formula; system; theory; remark; Ge 3d5/2 binding energy (referenced to the vacuum level, calibrated to one measured line) [eV]; ΔBE(Ge 3d5/2) vs. the substrate peak [eV]; final-state component of the Ge 3d5/2 CLS (referenced to the substrate line) [eV]
clean (100) surface of germanium with p(2×2) ordering of buckled dimers; "surface Ge atom (bonded to 3 Ge; 0.8 Å below the surface's top heavy atom; one of 4 alike)"; r²SCAN ΔSCF on r²SCAN+rVV10 geometries; "a 3p hole stands in for the 3d one; less sure, as electrons probably drifted into a level that the hole pulls down"; 33.86; 0.06; -0.25